First-principles data

r2SCAN meta-GGA run on CdInAlO₄ (space group Imma), N incorporated on the O sublattice (N(O)) (next to 1 Al, 1 Cd and 2 In), substituted fraction x = 1/16 finished: cell parameter a = 5.974 Å, b-axis length = 6.404 Å, unit-cell edge length c = 8.927 Å, average nearest-neighbor distance at the 4-coordinate dopant site = 2.110 Å, volume change per atom = 0.366 %
PET-OMAD-S (machine-learned potential) run on rock-salt RbH finished: ΔEf = -0.18 eV per atom; vs measured: formation enthalpy -52.3 kJ/mol, or -0.271 eV/atom (single crystal, 298 K)
PET-OMAD-S (machine-learned potential) run on In2Ga3PAs4 (space group R3m), (11-20) surface, 4.1 Å film finished: specific surface energy = 0.52 J m-2
HSE06@PBE run on ordered Mg₀.₅Zn₀.₅O, (010)-oriented film, ~11 Å thick ({10-10} of the parent hexagonal lattice) finished: theoretical band gap = 3.49 eV
DFT (PBE) run on Ba2TaSnO6 (space group P4/mmm) finished: cell parameter a = 4.196 Å, unit-cell edge length c = 8.592 Å
PBE+D3(BJ) run on ordered Bi₄Te₀.₅Se₂.₅ (space group P2/m) finished: mean atomic volume = 30.5 Å³/atom
DFT-LDA run on AuAl(0 1 0) surface (space group P2₁/m), 5.2 Å thick film finished: DOS near EF (about ±0.4 eV) = 0.316 states/eV per atom
PBE0@PBE run on 2H-SiC(112̄0) surface, slab thickness 7.7 Å, H-passivated finished: ionization potential (IP) = 6.14 eV
DFT (PBEsol) run on Mo4GaSe8 (space group F-43m), (001) surface, 10.1 Å film finished: electron work function = 4.92 eV
PET-OMat-S+D3(BJ) (machine-learned potential) run on ordered Mg₀.₇₅Zn₀.₂₅S (space group Pm3̄m), neutral interstitial Zn (Znᵢ), 32-atom supercell, referenced to the pure elements finished: ΔEf = 2.38 eV
DFT (PBE) run on LiAg₂ (space group P3̄m1) finished: mean atomic volume = 17.0 Å³/atom
HSE06 hybrid DFT run on ordered BiSbTe₂.₅Se₀.₅, freestanding sheet (remark: doubtful) finished: conduction band minimum below the vacuum level = 4.58 eV
HSE06 hybrid DFT run on Ni₃SnPbS₂ (space group R3̄m) finished: theoretical band gap = 0.00 eV
PBEsol+D3(BJ) run on ordered Cd₀.₅Hg₀.₅Te(112̄0) surface (space group P3m1), 4.6 Å thick film finished: conduction band minimum below the vacuum level = 3.13 eV
WC run on La₂MnCoSi₂ (space group P4̄m2) (remark: doubtful) finished: DOS near EF (about ±0.4 eV) = 0.843 states/eV per atom
vdW-DF run on AlBN₂(0 1 0) surface (space group Pmc2₁), 5.0 Å thick film (remark: doubtful: it includes the strain energy of another functional's geometry) finished: specific surface energy = 1.98 J m-2
DFT (PBEsol) run on NiSi₃P₄ (space group I4̄2m), neutral interstitial P (Pᵢ), cell size N_atoms = 32 finished: greatest distance moved by any host atom = 0.952 Å
PBEsol+D3 run on hexagonal CsCdBr₃, Sb incorporated on the Cd sublattice (Sb(Cd)), substituted fraction x = 1/6 (remark: doubtful: it includes the strain energy of another functional's geometry) finished: substitutional energy = 2.62 eV
AM05 run on Pd₂Si (space group Fm3̄m), Cu incorporated on the Pd sublattice (Cu(Pd)), substituted fraction x = 1/16 (remark: doubtful: it includes the strain energy of another functional's geometry) finished: substitutional energy = 1.31 eV
DFT (PBE) run on NaYF₄ (space group R3̄m), Sc incorporated on the Y sublattice (Sc(Y)), substituted fraction x = 1/4 finished: cell parameter a = 3.907 Å, average nearest-neighbor distance at the 8-coordinate dopant site = 2.198 Å
DFT (PBEsol) run on Ag4BC3 (space group P-6m2) finished: ΔEf = 0.82 eV per atom
DFT (PBE) run on Ca₄Ag₂PbBi (space group R3̄m), Au incorporated on the Ag sublattice (Au(Ag)), substituted fraction x = 1/8 finished: cell parameter a = 5.396 Å, unit-cell edge length c = 26.55 Å, average nearest-neighbor distance at the 14-coordinate dopant site = 3.517 Å, volume change per atom = -0.231 %
PBEsol0 run on MoCr₂Ge₆(0 0 1) surface (space group C222), 6.7 Å thick film (remark: doubtful) finished: electron work function = 4.22 eV
WC run on half-Heusler MnPtSb finished: DOS near EF (about ±0.4 eV) = 0.282 states/eV per atom, spin polarization near the Fermi level = 67.32 %, largest on-site spin moment = 4.039 Bohr magnetons; vs measured: ordered moment 4.02 μB (half-Heusler, for Mn, spin moment only, XMCD sum rules)
DFT-LDA run on ordered GaSe₀.₇₅S₀.₂₅ (space group P3m1), Hg incorporated on the Ga sublattice (Hg(Ga)) (site 2 of 4), substituted fraction x = 1/16 (remark: doubtful: it includes the strain energy of another functional's geometry) finished: substitutional energy = 1.25 eV
DFT (PBE) run on ordered Cd₀.₄Zn₀.₆Se₀.₄Te₀.₆ (space group R3m) finished: mean atomic volume = 29.6 Å³/atom
PBE+D3(BJ) run on Ga₃AlIn₂N₆(101̄0) surface (space group P31m), 9.9 Å thick film (remark: doubtful: it includes the strain energy of another functional's geometry) finished: specific surface energy = 1.78 J m-2
DFT (PBE) run on In₃AlGaN₂As₃ (space group Cm) finished: maximum phonon frequency at Γ (simulation cell) = 633.2 cm-1, energy relative to the composition-weighted average of In₃Al₂N₂As₃ and In₃Ga₂N₂As₃ in their Cm forms = -14.63 meV per atom
HSE06@PBE run on MgHfN2 (space group I-42d), (110) surface, 6.9 Å film finished: ionization potential (IP) = 4.59 eV
RPBE+D3 run on rock-salt MgS(0 0 1) surface (space group Fm3̄m), 10.4 Å thick film finished: specific surface energy = 0.67 J m-2
DFT (PBEsol) run on ScZnAlO₄ (space group R3m), Li incorporated on the Zn sublattice (Li(Zn)), ε_biaxial = -3%, strain plane (0001) in the ordered-cell basis, doping level 1/4 finished: substitutional energy = 0.66 eV
DFT (PBEsol) run on rock-salt ScP finished: cell parameter a = 5.251 Å, mass per unit volume = 3.483 g/cm^3, ⟨dNN⟩ = 2.625 Å, min. internuclear distance = 2.625 Å; vs measured: a = 5.313 Å (NaCl type, powder), density 3.365 g/cm³ (NaCl type, powder, x-ray density)